compound	case	method	remark	result
HNEtMe adsorbed on bare W(110)	molecular adsorption, coverage 0.88 nm⁻²	r2SCAN+rVV10	-	E_def,surf 0.14 eV; E(adsorbate in adsorbed geometry) − E(relaxed free adsorbate) 0.11 eV; interaction energy of the deformed adsorbate and surface -1.82 eV; nonlocal dispersion contribution to the adsorption energy -0.45 eV
Si(100)-(2×1), with one H on each dimer atom	etch step (*Si)2(*SiH)SiF + HF(g) + H2O(g) → (*Si)2SiF2 + *SiH2 + H2O(g) (HF breaking the Si-Si dimer bond, with H2O as the proton's relay; doped with As; As in place of a subsurface Si, two bonds from the site), 1.18 nm² cell	HSE06-D3(BJ)//r2SCAN+rVV10	r2SCAN+rVV10 missed its lab check on barriers; a higher saddle may lie on the way; a state is metallic, and so sensitive to the k-mesh; for very heavy doping, and the dopant's effect is uncertain by about 0.1 eV; its electronic state is in doubt; the saddle covers only part of the step	barrier height ΔE‡ above the adsorbed pre-reaction complex 1.12 eV; saddle-point energy relative to the separated-reactant asymptote 0.38 eV; reverse barrier from the adsorbed products 1.82 eV
non-crystalline In–Ga–Zn oxide with [In]:[Ga]:[Zn] = 5:1:3	Ga atom (bonded to 4 O; 2.88 Å from the defect) at an O vacancy holding two H (charge +2; as one H on metal and a hydroxyl; the missing O was bonded to 2 In and 1 Zn; nearest metals In at 2.0 Å, In at 2.1 Å, Zn at 2.3 Å, In at 3.2 Å and Zn at 3.3 Å)	LAK on r2SCAN geometries	such values missed their lab check; a learned potential made the glass	C_Q(⁷¹Ga) 17.9 MHz
Ru(0001), with a quarter layer of O in hcp hollows (2×2)	surface Ru atom (bonded to 9 Ru, and to Br and Hf of the adsorbate; 1.2 Å below the adsorbate-free surface's top heavy atom; one of 2 alike) beside intact adsorbed HfBr4, coverage 0.99 per nm²	r2SCAN+rVV10	partly dissociated, with a bond stretched by over 18%; a bond of the surface opens	smallest bond length d(Ru–Ru) 2.58 Å; longest Ru–Ru bond length 2.85 Å; d(Ru–Br_ads) 2.68 Å; d(Ru–Hf_ads) 3.11 Å
one Hf atom filling a single Ni vacancy 1.7 Å beneath the Ni/Si-terminated (111) facet of NiSi	lattice parameters b < a < c, Hf moves off the lattice site on relaxation	rev-vdW-DF2	a host atom moved far off its site	vertical position of Hf above the clean surface's outermost atoms -0.96 Å; distance of Hf from the ideal lattice position 0.85 Å; Hf–Ni NN distance 2.51 Å; Hf–Si NN distance 2.63 Å; Bader charge on Hf 1.36 e; largest shift in a host atom's position 1.29 Å
aqueous conversion of [Zr(C3H3O4)(OH)(H2O)5]²⁺ (dodecahedral, singlet, ligand bound by 2 carboxyl O, protonated at carboxyl O) to [Zr(C3H3O4)(OH)(H2O)4]²⁺ (pentagonal bipyramidal, singlet, ligand bound by 2 carboxyl O, protonated at carboxyl O)	balanced by liquid water; ligand, in any protonation state: malonate	r2SCAN-D4/SMD//B3LYP-D4 with no outer waters	not checked against measurements	standard Gibbs free energy change at 25 °C -2.1 kJ/mol
reaction cyclo[C(CC)CCHCHCH]* → cyclo[CCCHCHCH]* + C2* on Al/Ir-terminated IrAl(110)	-	optB88-vdW//rev-vdW-DF2	not checked against measurements	ΔE_rxn (species adsorbed separately) 0.22 eV
oxidative attack of HO2⁻ on the Ge–H bond of the germanium model cluster Ge(GeH3)2F-H in water	extra explicit H2O: 3, etchant: 1 mol/L, reaction type: multistep oxidation	LC-ωPBE-D3(BJ)/SMD//B3LYP-D4	this method missed its lab check; no saddle was found, so a constrained structure stands in for it	G_rel of the 1st TS (forming Ge–O bond, 25 °C, zero at separated reactants) 16.3 kJ/mol